DFT results

crystal	system	functional	remark	quadrupole coupling eQVzz/h of ⁵¹V [MHz]
4H-silicon carbide	vanadium incorporated on the silicon sublattice adjacent to carbon on the silicon site, 4H polytype, charge 0, spin 1/2, on the quasi-cubic site of Si and the quasi-cubic site of Si, about C1 symmetry, nucleus: V with 4 C at 1.96 to 1.99 Å, part of the defect and with the most spin	DD-PBE0 on HSE06 geometries	not checked against measurements	4.61